First-principles data

formula & space group & case & method & remark & formation energy [eV] \\
\hline
PbGe4O9 & C2 & neutral H interstitial, 28-atom cell, from the pure elements & SCAN & doubtful: it includes the strain energy of another functional's geometry & 1.63 \\